Calculated properties

We ran hybrid DFT (HSE06) on Ni on B's site in BN (space group F-43m) (charge +1, spin 1, about Cs symmetry, nucleus: B with 4 N at 1.53 to 1.57 Å, 2.61 Å from the atom with the most spin, mean of 2 alike) (remark: in a test radical the isotropic part was over 25% off the all-electron value) and found that its isotropic ¹¹B hyperfine coupling a is -2.16 MHz and its axial ¹¹B hyperfine coupling b (A∥ = a + 2b) is 1.41 MHz.